Simulation summary

one Sc atom on unsupported monolayer h-BN with one missing B atom / HSE06+rVV10 on r²SCAN+rVV10 geometries (remark: not checked against measurements; leaving the opening costs more) / through-plane migration barrier across the sheet from the landing site 2.10 eV
ZnInGaO₄ (space group R3m), Be on the Ga site (BeGa), ordered cell, q = -1, no phonon-electron scattering, n_def = 1e20 cm⁻³, isotropic average / HSE06 (partly with r²SCAN force constants) + T-matrix and Boltzmann transport (remark: the same calculation in r2SCAN missed its lab check on dopants that give free carriers; the defect's scattering is probably a little low; the real, disordered material conducts heat much less well) / lattice thermal conductivity κL at 300 K including only the force-constant perturbation of the defect 21.7 W/m-K
hydroxylated α-cristobalite SiO₂(101) with 4.9 single silanols per nm², reaction O-H* + O-AlCl2* → (O)2AlCl* + HCl (later ligand exchange; following O-H* + AlCl3 → O-AlCl2* + HCl; the grafted Al is bonded to one O and one OH of the surface), 1.63 nm² surface cell / transition-state theory on HSE06-D3(BJ)//r²SCAN+rVV10 (remark: r2SCAN+rVV10 missed its lab check on barriers; a lower path may exist; the products lie above the transition state) / lg(k/s⁻¹) at 100 °C -2.8 / lg(k/s⁻¹) at 200 °C 0.6 / lg(k/s⁻¹) at 300 °C 2.8 / lg(k/s⁻¹) at 400 °C 4.4
m-HfO₂ (1̄01) slab in vacuum (P21/c, 12 cation layers), bare surfaces / LDA on r²SCAN+rVV10 geometries (remark: not checked against measurements) / surface energy σ (mean of both faces) 1.7 J/m² / ΔE_tot w.r.t. the bulk P21/c phase 309.3 meV per cation / absolute value of the vacuum-level discontinuity across the film 0.00 eV
reaction Ni(CH2CHCH2)(Cp)* → Ni(cyclo[CCHCHCHCH])(CH2CHCH2)* + H* on Al/Ni-terminated NiAl(110) precovered with 12.8 Al per nm², surface cell area 0.94 nm² / RPBE//rev-vdW-DF2 (remark: it binds differently on the clean surface) / change in transition-state energy from the clean surface, with both energies relative to the gas -0.39 eV
wz-GaN:Zn,Si with 25% Zn and 25% Si as percentages of all cation sites, fully relaxed, single Ga₂₄Zn₁₂Si₁₂N₄₈ SQS / HSE06 on r²SCAN+rVV10 geometries (remark: this method missed its lab check) / calculated E_gap (counting any defect levels) 2.7 eV
splitting of SiF₃–CH₃ (a cluster mimicking low-k organosilica) at the Si–C bond by F⁻ in water, 1 further explicit water, etchant at 1 mol/L, associative path / PBE0-D3(BJ)/SMD//B3LYP-D4 (remark: this method missed its lab check; the vibrations don't confirm a saddle; with so few waters the separated reactants lie too high, so the etchant seems too reactive) / Gibbs energy of the Si–O bond-forming transition state (TS2) at 25 °C measured from the reactants at infinite separation 1.1 kJ mol⁻¹
*CH₃NCH + *O → *CH₃NC + *OH on Cu(111) / harmonic transition-state theory on optB88-vdW//rev-vdW-DF2 (remark: the same calculation in rev-vdW-DF2 missed its lab check on barriers) / log₁₀(k1/s⁻¹), forward step, per site with θ = 1 for each adsorbed reactant, T = 200 °C 8.3 / log₁₀(k1/s⁻¹), forward step, per site with θ = 1 for each adsorbed reactant, T = 300 °C 9.3 / log₁₀(k1/s⁻¹), forward step, per site with θ = 1 for each adsorbed reactant, T = 400 °C 10.0 / log10(k_rev/s⁻¹) at 300 °C, per site at unit coverages 3.5
LuPt₂Si (space group Pnma), crystal structure from r²SCAN, lattice constants ordered c < b < a / HSE06 / mean Fermi velocity vF 5.02 ×10⁵ m/s
organosilicate glass (SiCOH) with two methyl groups to three Si (modelled as Si27C18O45H54), one Ar atom, at one cell's bottleneck, centred 1.14 Å from the nearest atom of the undisturbed glass, closest contact Ar to H 2.66 Å, at the transition state / r²SCAN+rVV10 (remark: the glass is a bond-switching model) / Bader effective charge of argon -0.01 e / maximum atomic displacement of the glass 2.09 Å / glass strain energy 0.58 eV
gaseous FeBr(CO)3, name: bromotricarbonyliron / ωB97X-D3(BJ) (remark: a ground state's spin is unsure) / stockholder (Hirshfeld) charge on Fe 0.09 e / stockholder (Hirshfeld) charge on Br -0.25 e / lowest sum of C and O Hirshfeld charges within one carbonyl ligand 0.00 e / most positive carbonyl ligand charge (Hirshfeld) 0.08 e / Hirshfeld ρs(Fe) 1.11 / Hirshfeld ρs(Br) -0.01
amorphous Ga2O3, Ga atom (bonded to 6 O; 3.28 Å from the defect) at an O vacancy holding two H (charge 0; as two H on metals; the missing O was bonded to 3 Ga; nearest metals Ga at 1.8 Å, Ga at 1.8 Å, Ga at 2.5 Å, Ga at 3.1 Å and Ga at 3.5 Å) / r²SCAN (remark: such values missed their lab check; a learned potential made the glass) / ⁷¹Ga quadrupole coupling constant (C_Q) 9.3 MHz / electric-field-gradient (EFG) asymmetry η 0.34
4H-SiC (space group P63mc), interstitial W, net spin 0 μB at charge +4 and 1 μB at charge +3 / HISS (remark: an unsure charge correction; such barriers missed their lab check, and real ones can be far lower) / classical h⁺ capture barrier (CCD curve crossing, q_initial = +3) 0.02 eV / nonradiative hole capture barrier in the Marcus approximation, charge state +3 before capture 0.03 eV
amorphous In₂O₃ (a-In₂O₃), In atom (bonded to 6 O; 2.57 Å from the defect) at interstitial H (charge +1; as a hydroxyl; nearest metals In at 2.5 Å, In at 2.6 Å, In at 2.9 Å, In at 3.1 Å and In at 3.3 Å) / r²SCAN (remark: not checked against measurements; a learned potential made the glass; the structure isn't a minimum in HSE06; without the cell's charged background, about 0.2 eV higher per unit of positive charge; with the core hole its sign may differ) / ΔEB(In 1s, initial state) with respect to the pristine-film In average 0.02 eV / initial-state contribution to the In 1s binding energy shift, referenced to the same atom with no defect present 0.22 eV
aqueous complexation of [Co(H₂O)₆]³⁺ with the dianion C₄H₄O₆²⁻ yielding [Co(C₄H₄O₆)(H₂O)₄]⁺ plus 2 H₂O, ligand, in any protonation state: L-tartrate / ωB97M-V/SMD//B3LYP-D4 with 12 explicit outer waters (remark: this method missed its lab check; the method's mean absolute error on like measurements is 1.8 log units) / log10 of the complex formation constant at 25 °C 11.4 / standard Gibbs free energy of reaction at 25 °C -65.2 kJ mol⁻¹
an interstitial O2 molecule in amorphous In-Ga oxide (In:Ga = 2:1), at a site beside a void where it rests at charge 0 as a triplet O2 molecule, with O bonded to In at 2.62 Å, and O bonded to no metal / HISS (remark: a learned potential made the glass; not checked against measurements, and a related check on crystals missed; one site in one model) / trap depth Ec − Et (2−/0) 0.83 eV / trap depth Ec − Et (1−/0) 1.03 eV / trap depth Ec − Et (2−/1−) 0.63 eV